r2SCAN gives the (0001) surface of HoCd2 (space group P6/mmm) (ending in Ho over 2 Cd) a work function φ of 2.78 eV.

r2SCAN predicts that the (100) surface of C15 LaPt2 (space group Fd-3m) (ending in half a plane of La over 2 Pt) has a work function φ of 2.91 eV.